Simulation summary

| Compound | Space group | System | Theory | Result |
|---|---|---|---|---|
| Sr2Bi2ZnTi3O12 | C2 | - | HSE06 | calculated band-gap energy 4.1 eV |
| Lu6TeO12 | R-3 | temperature: 300 | r²SCAN | LTC in the direction of easiest heat flow at 300 K from the phonon Boltzmann equation at the r2SCAN level 6.38 W/(m K); average lattice thermal conductivity κ_L at 300 K without isotope scattering (Boltzmann transport equation, r2SCAN) 5.52 W/(m K); 4-phonon to total scattering rate ratio for heat-carrying modes (phonon BTE, r2SCAN, 300 K) 8.1 %; Λ_50 at 300 K (phonon BTE, r2SCAN) 73.4 nm; lattice contribution to the thermal conductivity along a at 300 K (Boltzmann transport, r2SCAN functional) 5.08 W/(m K); lattice thermal conductivity along the b axis at 300 K (BTE, r2SCAN) 5.08 W/(m K) |
| Mn3Ni2Zn | P4/mmm | (103) surface | r²SCAN | electron work function 4.5 eV |
| CsAg3Hg2SnAs4Se12 | P-42c | - | HSE06 | calculated direct band gap 1.89 eV |
| Sc4Ru3Al | Im-3m | (411) surface | r²SCAN | specific surface energy 1.8 J/m² |
| LiTi2O4 | Imm2 | - | r2SCAN, for the best-conducting or the mean polarisation | ħω_p of the lowest plasmon (most conductive polarisation or polarisation average) 2.10 eV |
| KSbO(OH)4 | P4/m | - | r²SCAN | CB to CB+1 separation ΔE at the CBM k-point 2.43 eV; smallest separation ΔE_min to the next band for near-edge hole states 0.00 eV; smallest principal effective mass of holes 2.06 m_0; m_h* along the heaviest direction 26.87 m_0; absolute VBM offset between spin channels 0.00 eV; energy separation between the highest and second-highest valence bands at the VBM k-point 0.15 eV |
| La2BiHfO4 | P4/mmm | - | r²SCAN | E_form -3.1 eV/atom |
| CdZnS2 | P-4m2 | - | HSE06 | lattice thermal conductivity along the a axis at 300 K from the Boltzmann transport equation with HSE06 16.03 W/(m K); κ_ph,b (300 K, HSE06 BTE) 16.03 W/(m K); c-axis κ_l at T = 300 K obtained by solving the BTE at the HSE06 level 15.38 W/(m K); HSE06 BTE mean free path Λ_50 at 50% thermal conductivity accumulation at 300 K 203.7 nm; average isotopically pure lattice thermal conductivity at 300 K (BTE, HSE06) 16.83 W/(m K); 4ph share of the total scattering rate of heat-carrying phonons at 300 K (HSE06 phonon BTE) 21.0 % |
| RuBe3 | Pmma | - | r²SCAN | magnetization M 0.0 μB/atom |
| Ba2SnSbO6 | Fm-3m | (210) surface | r²SCAN | electron work function 2.5 eV |
| NiNb4Te4 | Pbam | - | r2SCAN+rVV10 | cell volume per atom 26 Å³ per atom |
| Ti2Nb | P6/mmm | (11-20) surface | r²SCAN | specific surface energy 2.2 J/m² |
| AgScSi2O6 | C2/c | - | r²SCAN | density ρ 4.33 g cm⁻³; energy above the convex hull of competing phases 6 meV per atom; crystal binding energy relative to isolated atoms 6.14 eV/atom |
| ThSbI | Pmmn | - | optB86b-vdW | magnetization M 0.0 μB/atom |
| Tl2TiWO6 | Imma | - | HSE06 | magnetization M 0.0 μB/atom |